Task: estimate the HSE06 result for BaTa6O16 in Amm2.
Answer: ΔEf -3.0 eV per atom

Q: What does r²SCAN+rVV10 give for NaGa(SeO4)2 in C2/m?
A: The ΔEf is -1.2 eV per atom.

Task: estimate the r2SCAN result for Zr5AsS4 in Immm.
Answer: ΔEf -1.5 eV per atom

Q: What does r²SCAN+rVV10 give for CdIn2GeAs4 in I-42m?
A: The ΔEf is -0.2 eV per atom.